Calculated properties

In2BiTe [R-3m, no. 166]; PET-OMat-S (machine-learned potential); average volume per atom: 31.3 Å^3/atom
ordered CaS0.5Se0.5 [P4/mmm, no. 123], -0.75% biaxial strain in the (001) plane; HSE06 hybrid DFT; computed band gap: 3.18 eV
Ag5Sn [C2, no. 5]; r2SCAN meta-GGA; average volume per atom: 18.2 Å^3/atom
ScSb3STe5 [Pm]; MACE-MPA-0+D3(BJ) (machine-learned potential); average volume per atom: 30.0 Å^3/atom
BaSrPb2O6 [I-42m, no. 121]; HSE06 hybrid DFT; computed band gap: 0.63 eV
ZrRhP [F-43m, no. 216]; PBEsol+SOC; lowest optical phonon frequency at Γ (imaginary shown as negative): 240.2 cm⁻¹
CoSn [P2_1/m, no. 11]; r2SCAN meta-GGA; formation energy per atom: 0.25 eV atom⁻¹ [expt.: CoSn (P6/mmm): formation enthalpy = -7 kcal/mol (298 K)]
BaSr2Ga [P4mm, no. 99]; HSE06 hybrid DFT (remark: doubtful: it includes the strain energy of another functional's geometry); formation energy per atom: -0.19 eV atom⁻¹